First-principles data

[PBEsol] hexagonal close-packed lithium: density of states within about 0.4 eV of the Fermi level = 0.469 states/eV per atom
[SCAN] hexagonal SnTaC2 in P63mc: density of states within about 0.4 eV of the Fermi level = 0.290 states/eV per atom
[LDA] rhombohedral Hf3CN in R-3: density of states within about 0.4 eV of the Fermi level = 0.541 states/eV per atom
[PBEsol] monoclinic Mo2AsPO in P2/m, 1 + 1 superlattice: density of states within about 0.4 eV of the Fermi level = 0.645 states/eV per atom
[PBEsol] hexagonal WZrN2 in P-6m2, 4 + 4 superlattice: density of states within about 0.4 eV of the Fermi level = 0.415 states/eV per atom
[r²SCAN] tetragonal PtCoFe in I4mm: density of states within about 0.4 eV of the Fermi level = 0.714 states/eV per atom, spin polarisation near the Fermi level = -60.35 %, largest spin moment on one atom = 3.047 μB
[WC] HfZrV4 in Pmma, 2 + 2 superlattice: density of states within about 0.4 eV of the Fermi level = 1.798 states/eV per atom
[PBE] rhombohedral ScYN2 in R-3m: density of states within about 0.4 eV of the Fermi level = 0.040 states/eV per atom
[r²SCAN] orthorhombic Ru2Cu2NbTaTi2 in Pmm2, 2 + 2 superlattice: density of states within about 0.4 eV of the Fermi level = 0.634 states/eV per atom
[PBE] monoclinic PdNiPt2Ge4 in P21, 2 + 2 superlattice: density of states within about 0.4 eV of the Fermi level = 0.350 states/eV per atom
[r2SCAN+rVV10] VSnSe2S2 in P3m1, 2 + 2 superlattice: density of states within about 0.4 eV of the Fermi level = 0.423 states/eV per atom, spin polarisation near the Fermi level = 71.50 %, largest spin moment on one atom = 1.384 μB
[LAK] orthorhombic In2AgAu in Pmma: density of states within about 0.4 eV of the Fermi level = 0.356 states/eV per atom
[PBE] monoclinic Sn4Cu2AuPd in P2/m, 1 + 1 superlattice: density of states within about 0.4 eV of the Fermi level = 0.385 states/eV per atom
[PBE] tetragonal Ni2Pt2CoFeMn2 in P4mm, 1 + 1 superlattice: density of states within about 0.4 eV of the Fermi level = 1.048 states/eV per atom, spin polarisation near the Fermi level = -32.33 %, largest spin moment on one atom = 3.287 μB
[PBE] trigonal Mg6O4SeS in P-3m1, 1 + 1 superlattice: density of states within about 0.4 eV of the Fermi level = 0.044 states/eV per atom
[r²SCAN] Nb4CNO2 in R-3m, 1 + 1 superlattice: density of states within about 0.4 eV of the Fermi level = 0.393 states/eV per atom